DFT results

1. the reaction Me-amd* + N2H4* → HMe-amd* + NH2NH* on Ru(0001), HMe-amd: N,N'-dimethylacetamidine, Me-amd: N,N'-dimethylacetamidinate: optB88-vdW//rev-vdW-DF2 (remark: not checked against measurements) reaction energy (each species adsorbed separately) -0.33 eV